Compound & Case & Theory & Remark & Result \\
\hline
Ru(0001) with a (2×2) overlayer of 0.25 ML O in hcp hollow sites & tricarbonyl(trimethylenemethane)ruthenium adsorbed on a full inhibitor layer of (dimethylamino)trimethylsilane (bound by SiMe3(NMe2) → SiC3H9* + C2H6N*; 1.1 per nm²), lateral cell area 1.76 nm², under 10 Pa of gas & transition-state theory on r2SCAN+rVV10 & not checked against measurements; the inhibitors move aside, over an unknown barrier; with estimated vibrations & log10 of the equilibrium fractional coverage by the intact molecule at 250 °C, ignoring reactions 0.0 \\
bare tetragonal W2N(001), of the β-Mo2N type & MoO2Cl2 adsorbed on a full inhibitor layer of (dimethylamino)trimethylsilane (bound by SiMe3(NMe2) → SiC5H14N* + ½ H2; 2.0 per nm²), 1.46 nm² cell, gas at 10 Pa & transition-state theory on rev-vdW-DF2//r2SCAN+rVV10 & not checked against measurements; its electronic state is in doubt; the slab has a lower form; with estimated vibrations & log10 of the equilibrium fractional coverage by the intact molecule at 400 °C, ignoring reactions 0.0 \\
GaN(0001) with 3/4 ML OH and 1/4 ML H2O on the top-layer Ga atoms & reaction O-H* + MoF6 → O-MoF5* + HF, lateral cell area 1.05 nm², under 10 Pa of gas & transition-state theory on ωB97M-V//r2SCAN+rVV10 & r2SCAN+rVV10 missed its lab check on sticking probabilities; a higher saddle may lie on the way; includes a surface proton's move; the polar slab has an unscreened field; the slab has a lower form & lg(r_net / s⁻¹) per site, competing pathways excluded, T = 150 °C 4.2; lg(r_net / s⁻¹) per site, competing pathways excluded, T = 250 °C 4.2; lg(r_net / s⁻¹) per site, competing pathways excluded, T = 350 °C 4.2; lg(r_net / s⁻¹) per site, competing pathways excluded, T = 450 °C 4.1 \\
amorphous HfO2 with 6.7 OH per nm² & reaction [C2H2N3]* + HfCl4 → Cl* + [C2H2N3]HfCl3* at a full inhibitor layer of 1,2,4-triazole (bound by triazole + OH* → C2H2N3* + H2O; 4.2 per nm²), 1.19 nm² cell & ωB97M-V//r2SCAN+rVV10 & not checked against measurements; from a constrained structure, not a true saddle; one patch of a glass that a learned potential made & transition-state level, with the zero of energy at the separated reactants -1.09 eV; activation energy from the adsorbed state 0.43 eV \\
clean Cu(110) surface & reaction Ru(EtCp)2 → Ru(EtCp)* + EtCp* (Ru(EtCp)2 = bis(ethylcyclopentadienyl)ruthenium) at a full inhibitor layer of (dimethylamino)trimethylsilane (bound by SiMe3(NMe2) → SiC5H14N* + ½ H2; 1.9 per nm²), lateral cell area 1.08 nm², under 10 Pa of gas & transition-state theory on optB88-vdW//r2SCAN+rVV10 & not checked against measurements; a surface atom is drawn up, over an unknown barrier; from a constrained structure, not a true saddle; the inhibitors move aside, over an unknown barrier; with estimated vibrations & decadic logarithm of the rate coefficient in s⁻¹ for reaction out of the adsorbed state at 250 °C -21.4 \\
O-Ru(C6H6)(chd·H)*-modified a-Al2O3 (7.2 OH per square nanometre), the chemisorbed product of O-H* + Ru(C6H6)(chd) → O-Ru(C6H6)(chd·H)* & H2 adsorbed, slab cell with a surface area of 1.11 nm² & rev-vdW-DF2//r2SCAN+rVV10 & not checked against measurements; one patch of a glass that a learned potential made; the slab has a lower form & adsorption energy for molecular (undissociated) adsorption, negative if favorable -0.11 eV \\
Cl-terminated Si(100)-(2×1), one Cl per surface dimer atom & reaction Cl* + MoOCl4 → MoOCl5* (bound by one of its O in the place of that Cl), slab cell with a surface area of 1.18 nm² & rev-vdW-DF2//r2SCAN+rVV10 & r2SCAN+rVV10 missed its lab check on barriers & activation energy from the adsorbed state 0.95 eV; transition-state level, with the zero of energy at the separated reactants 0.55 eV \\
methylated amorphous SiO2 as a model for SiOCH, with 2.8 Si–CH3 nm⁻² and 1.4 OH nm⁻² & reaction O-[C3H9Si]* + AlHMe2 → O-AlHMe* + [C3H9Si]Me (AlHMe2 = hydridodimethylaluminium) at a full inhibitor layer of (dimethylamino)trimethylsilane (bound by SiMe3(NMe2) + H* → SiC3H9* + C2H7N; 0.7 per nm²), lateral cell area 1.45 nm², under 10 Pa of gas & transition-state theory on HSE06-D3(BJ)//r2SCAN+rVV10 & not checked against measurements; one patch of a glass that a learned potential made; the slab may have a lower form; with estimated vibrations & lg(r_net / s⁻¹) per site, competing pathways excluded, T = 150 °C -9.9; lg(r_net / s⁻¹) per site, competing pathways excluded, T = 250 °C -8.5; lg(r_net / s⁻¹) per site, competing pathways excluded, T = 350 °C -7.5 \\